## ZrO2 (space group P42/nmc), Al on Zr's site
DD-RSH-CAM results
remark: this method missed its lab check
trap level E_t − E_v (2+/+): 1.91 eV
trap depth E_c − E_t (2+/+): 4.76 eV
trap level E_t − E_v (+/−): 2.26 eV
trap depth E_c − E_t (+/−): 4.41 eV